Calculated properties

Formula	Symmetry	System	Method	Cell volume per atom [Å^3/atom]
Ti4CrN3	P63/mmc	-	DFT (PBEsol)	10.8
ZrBeSi	P6$_3$/mmc	(10-10) in-plane biaxial strain of -1.5%	revTPSS	14.0